First-principles data

CrPbCs2Cl6 (space group I4/m, tetragonal), bismuth atom occupying a lead lattice site, substituted fraction x = 1/4 / GGA-PBEsol / substitution energy: 1.20 eV
Ti5Al11 (space group P4mm), Zn substituting for Al (site 7 of 7), 1 in 22 / HSE06 / substitution energy: 0.45 eV
CaCuBi (space group P4/nmm), Sb substituting for Bi, 1 in 8 / HSE06 / substitution energy: -0.49 eV
inverse perovskite Sr3GeO (space group Pnma, orthorhombic), sulfur atom occupying an oxygen lattice site, substituted fraction x = 1/8 / HSE06 (remark: doubtful: it includes the strain energy of another functional's geometry) / substitution energy: 2.09 eV
CdBeGe2As4 (space group I-4, tetragonal), aluminum atom occupying a cadmium lattice site, substituted fraction x = 1/5 / HSE06 (remark: doubtful: it includes the strain energy of another functional's geometry) / substitution energy: -0.07 eV
Mo3B2 (space group P4/mbm, tetragonal), niobium atom occupying a molybdenum lattice site (12-fold site), substituted fraction x = 1/18 / BEEF-vdW / substitution energy: -0.27 eV
KLi2LuSb2 (space group P-3m1), Mg substituting for Li, 1 in 18 / LDA (remark: doubtful: it includes the strain energy of another functional's geometry) / substitution energy: 1.00 eV
Hf2CuLaN4 (space group Cmcm, orthorhombic), yttrium atom occupying a lanthanum lattice site, substituted fraction x = 1/6 / GGA-PBEsol / substitution energy: 0.00 eV
ZrHf2Al4C6 (space group R3m, rhombohedral), nitrogen atom occupying a carbon lattice site (site 2 of 6), substituted fraction x = 1/24 / GGA-PBEsol / substitution energy: -3.40 eV
indium monoselenide (InSe) (space group Pmmn, orthorhombic), tin atom occupying an indium lattice site (6-fold site), substituted fraction x = 1/12 / r2SCAN+rVV10 / substitution energy: 0.34 eV
SC16 GaAs (space group Pa-3), Cd substituting for Ga, 1 in 16 / WC (remark: doubtful: it includes the strain energy of another functional's geometry) / substitution energy: 0.58 eV
Pd9Ti2Y (space group P4/mmm, tetragonal), platinum atom occupying a palladium lattice site (site 4 of 4), substituted fraction x = 1/18 / HSE06 (remark: doubtful: it includes the strain energy of another functional's geometry) / substitution energy: -0.32 eV